compound  system  method  remark  min. d(F–Hf), adsorbate F to surface Hf [Å]  min. d(B–O), adsorbate B to surface O [Å]  shortest H-bond distance r(H···F), surface O-H donor [Å]  maximum change in B–F bond length upon adsorption [Å]
adsorbed BF3 on amorphous HfO2 at an OH coverage of 6.7 groups per nm²  0.84 intact molecules per nm²  r2SCAN+rVV10  one small patch, and a learned potential made the glass; a bond of the surface opens  2.28  1.43  1.70  0.174